Calculated properties

## Si(110), with one H on each top Si atom, after adsorbing 1.6 H per nm², 1.25 nm² cell
HSE06//r2SCAN+rVV10 results
remark: a rebuilt layer, which a real surface needn't reach; r2SCAN+rVV10 missed its lab check on level shifts
vacuum level offset between the modified and unmodified surfaces (modified minus unmodified), referenced to the bulk-like region of the slab: 0.06 eV

## initially clean monoclinic HfO2(-111) with 5.3 HF per nm² adsorbed, 1.31 nm^2 surface supercell
r2SCAN+rVV10 results
remark: a rebuilt layer, which a real surface needn't reach
vacuum level offset between the modified and unmodified surfaces (modified minus unmodified), referenced to the bulk-like region of the slab: -0.04 eV

## a-Si3N4 with mixed NH2/NH termination (restructured, 2.6 NH2 groups/nm² exchanged for Br), 1.16 nm^2 surface supercell
RPBE//r2SCAN+rVV10 results
remark: one patch of a glass that a learned potential made
vacuum level offset between the modified and unmodified surfaces (modified minus unmodified), referenced to the bulk-like region of the slab: 0.91 eV

## rutile-type TiO2(110) slab with 3.5 HCl per nm² adsorbed on its originally bare surface, 1.15 nm^2 surface supercell
HSE06//r2SCAN+rVV10 results
remark: a rebuilt layer, which a real surface needn't reach; sensitive to the slab's thickness
vacuum level offset between the modified and unmodified surfaces (modified minus unmodified), referenced to the bulk-like region of the slab: 0.49 eV

## F-bearing a-SiO2 in a rearranged geometry after 1:2 exchange of O for F at 1.4 O sites/nm², 1.45 nm^2 surface supercell
r2SCAN+rVV10 results
remark: one patch of a glass that a learned potential made
vacuum level offset between the modified and unmodified surfaces (modified minus unmodified), referenced to the bulk-like region of the slab: 0.02 eV

## rearranged model of F-containing a-Al2O3 with HF adsorbed at an areal density of 3.6 nm⁻², 1.11 nm^2 surface supercell
RPBE//r2SCAN+rVV10 results
remark: a rebuilt layer, which a real surface needn't reach; one patch of a glass that a learned potential made
vacuum level offset between the modified and unmodified surfaces (modified minus unmodified), referenced to the bulk-like region of the slab: -0.12 eV